Computed values

## As1 C1 O3 [R-3m]
r2SCAN+D3(BJ)-ATM results
effective mass of electrons: 0.31 m0

## Ba2 Hf3 O9 Sr1 [P-3m1]
r²SCAN results
effective mass of electrons: 0.47 m0

## As3 Ge2 Hg1 Mg1 P1 [P1]
MGGAC results
effective mass of electrons: 0.11 m0

## Cd2 O5 Sc2 [R3m]
LDA results
effective mass of electrons: 0.31 m0

## Ba2 Lu1 O6 P1 [Fm-3m]
HSE results
effective mass of electrons: 0.40 m0

## Be1 Cd2 S1 Se2 [P3m1]
mTASK results
effective mass of electrons: 0.22 m0

## I2 K2 Na1 O1 Rb1 [I4mm]
LDA results
effective mass of electrons: 0.31 m0

## Bi1 I6 K2 Li1 [R3]
WC results
effective mass of electrons: 0.68 m0